Simulation summary

formula  space group  system  theory  remark  result
CH₂C/NiAl(110) with mixed Al/Ni termination  -  -  RPBE//rev-vdW-DF2  the same calculation in rev-vdW-DF2 missed its lab check  formation energy w.r.t. CH₄(g) + H₂(g) 3.32 eV
gaseous HfSn(OtBu)6  -  from the crystal with space group P3, 3 formula units per primitive cell  rev-vdW-DF2  -  μ 1.83 D; mean distance between bonded hafnium and oxygen atoms 2.125 angstrom; mean distance between bonded tin and oxygen atoms 2.125 angstrom; mean bridged Hf-Sn distance 3.214 Å
ZrPbO₃  #55  substitutional hydrogen impurity at the oxygen site (H(O)), Wyckoff 4g, CN = 2 (Zr) + 1 (Pb), ⟨d⟩ = 2.21 Å  HSE06  the host's gap is unsure; this method missed its lab check  transition level ε(+/-) measured from the VBM 3.34 eV; transition level ε(+/-) measured down from the CBM 0.55 eV
gas-phase abstraction pathway from AlH(CH₃)₂ + H to Al(CH₃)₂ + H₂  -  -  ωB97X-D3(BJ)  -  first reactant's reacting Al–H bond length 1.59 angstrom; Mayer bond order of the reacting Al-H bond in the first reactant 0.94; atomic charge of Al in the first reactant from Hirshfeld population analysis 0.55 e
15 atomic planes of Ta-terminated cubic (rock-salt) TaN(111) sandwiched between two fcc Rh(111) electrodes  -  stack listed bottom to top, 4:3:4 surface unit cells, maximum strain 0.1%, twist between close-packed rows of successive crystals 30° then 30°, leads twinned  PBEsol + Landauer transport  the same calculation in r2SCAN missed its lab check on sharp joins of pure metals; an idealized interface; a lower structure may exist  AR 1.73 fΩ m²; R̄ 79.3 %; ballistic Landauer conductance per unit area 0.4571 ×10¹⁵ S/m²
monoclinic (P21/c) ZrO2 with Ge on 6.25% of the cation sites, with the dopants filling adjacent cation planes in turn, normal to the polar phase's c axis  -  stress-free, Zr30Ge2O64 cell  r²SCAN+rVV10  not checked against measurements  total energy difference with respect to the polar Pca2_1 polymorph -29.0 meV per formula unit
Ru₂B₃  #194  DFT-r2SCAN optimised crystal structure  LAK + Boltzmann transport with a constant mean free path  not checked against measurements  transverse Lorentz-force magnetoresistance Δρ/ρ (mean over three axes, B × MFP = 100 T nm) 0.31 %; transverse Lorentz-force magnetoresistance Δρ/ρ (mean over three axes, B × MFP = 1000 T nm) 15 %; longitudinal orbital MR (three-axis average, field × mean free path = 100 T nm) 0.024 %; longitudinal orbital MR (three-axis average, field × mean free path = 1000 T nm) 0.95 %
single Al atom on freestanding graphene with a double vacancy  -  -  HSE06+rVV10 on r²SCAN+rVV10 geometries  the same calculation in r2SCAN+rVV10 missed its lab check  binding energy at the global-minimum site with respect to the free atom, positive if bound 5.74 eV; ETS (through-sheet penetration, free atom = 0) -1.92 eV; most favourable site energy, adatom on the perfect sheet taken as zero -4.60 eV; transition-state energy for passing through the sheet, relative to an adatom on the pristine sheet -0.79 eV
threefold-coordinated Si atom bonded to two Ge and one O close to the interface between a HfO₂/SiO₂ bilayer and Si₀.₇₅Ge₀.₂₅(001) epitaxially strained to Si  -  0.4 Å into the Si0.75Ge0.25 from interface 4, the lower (001) face of Si0.75Ge0.25 against SiO2, total charge +1, reaction: Si-H + H on an anion → bare Si + H2  HSE06 + transition-state theory with a kT/h prefactor  one path at one site in one model; the reactants have a lower arrangement; this method missed its lab check  log10 of the zero-point-energy-corrected forward reaction frequency in Hz (s⁻¹) at 125 °C 4.3; log10 of the zero-point-energy-corrected forward reaction frequency in Hz (s⁻¹) at 400 °C 8.1
amorphous-phase InGaZnO₄  -  O atom (bonded to 3 In and 1 Zn; 3.56 Å from the defect) at an O vacancy holding two H (charge 0; as two H on metals; the missing O was bonded to 3 In and 1 Zn; nearest metals In at 1.8 Å, Zn at 2.0 Å, In at 2.2 Å, In at 2.6 Å and Ga at 3.5 Å)  LAK on r²SCAN geometries  such values missed their lab check; a learned potential made the glass; includes a lasting rearrangement of the glass  ¹⁷O NMR quadrupolar coupling parameter C_Q -1.71 MHz
Cu3Au-type Ir₃Hf  -  DFT-r2SCAN optimised crystal structure  PBEsol  -  ρλ at constant λ 7.93 ×10⁻¹⁶ Ω m²
C in place of one Ti atom 2.2 Å below the TiN(100) surface  -  C shifts off the site during geometry optimization  RPBE on rescaled rev-vdW-DF2 geometries  the same calculation in rev-vdW-DF2 missed its lab check on pure metals; metastable, as a structure with a displaced host atom lies over 1 eV lower; reference state: run without spin, though it may be magnetic  energy change on moving the impurity to this site from an equivalent site 4.2 Å below the surface -0.05 eV
amorphous Si₄₀O₄₀N₁₈C₁₀H₁₄ cell representing SiOCN with 11 at.% H  -  reaction Si-N + NH3 → Si-NH2 + H-N of one molecule with one Si-N bond, for cleavage of one 1.8 Å bond selected for low transition-state energy, the Si under attack bound to 1 O, 2 N and 1 C, the leaving N to 3 Si at 111° and 131° from the bond  r²SCAN+rVV10  the glass is a bond-switching model  zero-point energy correction to the reaction energy (relative to the free gas and the empty glass) 0.14 eV
substitutional As atom in the topmost atomic layer of the stepped Ir(211) surface  -  -  RPBE on rescaled rev-vdW-DF2 geometries  the same calculation in rev-vdW-DF2 missed its lab check on pure metals  substitution energy E_sub with AsH₃ gas minus 3/2 H₂ as the As reservoir and solid Ir as the Ir reservoir -2.02 eV; energy change on moving the impurity to this site from an equivalent site 4.6 Å below the surface -3.23 eV
non-crystalline In-Zn oxide of metal composition In:Zn = 5:1  -  O atom (bonded to 3 In at 2.05 to 2.12 Å), undefected host, quenched structure no. 1  r²SCAN  such values missed their lab check; a learned potential made the glass  ¹⁷O NMR quadrupolar coupling parameter C_Q 3.31 MHz; ηQ 0.84
gas-phase dissociative electron attachment e⁻ + SiF2(NHtBu) → SiF(NHtBu) + F⁻  -  -  ωB97M-V//ωB97X-D3(BJ)  not checked against measurements  0 K thermochemical limit for the reaction 1.03 eV
one oxygen atom introduced into the amorphous W₂C structure  -  in one cell, at the highest saddle of the easiest endless path, with nearby atoms W 1.95, W 1.99, W 2.07, W 2.38, W 2.47 Å away  r²SCAN  a learned potential made the glass  imaginary vibrational frequency of O in the fixed host (lowest of three modes) 217 cm⁻¹; rigid-host ν_vib(O) for the middle of the three modes 477 1/cm; highest of the three normal-mode frequencies of oxygen in a rigid host 765 1/cm
CoSi₂  #225  fluorite-type structure, under a constant hydrostatic pressure of 4 GPa, in shear on (001) along [110], other stresses relaxed, stress and strain counted from the hydrostatic state  r²SCAN  -  true stress in shear at 1.4% strain 1.47 GPa; true stress in shear at 3.5% strain 3.70 GPa; true stress in shear at 7% strain 7.17 GPa; true stress in shear at 10.5% strain 9.89 GPa
H_O (one H on an O site) in amorphous In-Ga-Zn oxide with In:Ga:Zn = 3:1:2  -  defect of charge 0, H–Zn/In/In bond distances 1.74/1.87/2.37 Å, distance from H to the closest O atom 2.60 Å  r²SCAN  a learned potential made the glass  Bader charge of the hydrogen atom -0.48 e
BN  F-43m  Ga on B's site, neutral, 1e20 defects/cm³  r²SCAN + T-matrix and Boltzmann transport  this method missed its lab check  avg. phonon-defect scattering rate (ΔM only, f = 3 THz) 0.62 ns⁻¹; avg. phonon-defect scattering rate (ΔM only, f = 4 THz) 2.5 ns⁻¹; avg. phonon-defect scattering rate (ΔM only, f = 6 THz) 29 ns⁻¹; avg. phonon-defect scattering rate (ΔM only, f = 8 THz) 390 ns⁻¹; avg. phonon-defect scattering rate (ΔM only, f = 12 THz) 110 ns⁻¹; avg. phonon-defect scattering rate (ΔM only, f = 16 THz) 64 ns⁻¹
gas-phase EI fragmentation pathway GaI₂ + e⁻ → GaI + I⁺ + 2e⁻  -  -  B2GP-PLYP-D3(BJ)//ωB97X-D3(BJ)  not checked against measurements  0 K thermochemical limit for the reaction 11.37 eV
solid Mn(SiCl3)(CO)5  -  molecular crystal, space group P21/c, 8 formula units per primitive cell  rev-vdW-DF2  this method missed its lab check on differences between like compounds; probably too high, as the crystal has no thermal expansion or disorder; a very soft mode may overstate the entropy and pressure  Δ_subS at 298 K and 1 bar 215 J/(mol K)
Ca-doped polar orthorhombic HfO₂ (Pca2₁) with Ca on 6.25% of cation sites and charge-compensating vacancies on 3.12% of O sites  -  zero stress, one Hf₃₀Ca₂O₆₂ SQS supercell, coherent switching, oxygen moving across the cation planes, Pbcm pathway  r²SCAN+rVV10  this method missed its lab check; real films switch at far lower fields  intrinsic Ec from the steepest slope of the path (forward) 19.2 MV/cm; Ec,int from the path's maximum slope, backward direction 19.2 MV/cm
TiSi₂  #70  at stoichiometry, cell setting with a < b < c  RPBE + transition-state theory with r²SCAN vibrations  the same calculation in r2SCAN missed its lab check on diffusion in compounds; leaves out a mechanism that could be faster; a lower path may exist  Arrhenius activation energy of the b-axis net-transport diffusion coefficient (not the tracer one) of Si at 300 °C 2.66 eV; lg D of Si parallel to b at 100 °C, mass-transport diffusivity rather than tracer diffusivity, D in cm² s⁻¹ -36.3; lg D of Si parallel to b at 300 °C, mass-transport diffusivity rather than tracer diffusivity, D in cm² s⁻¹ -23.8; lg D of Si parallel to b at 400 °C, mass-transport diffusivity rather than tracer diffusivity, D in cm² s⁻¹ -20.3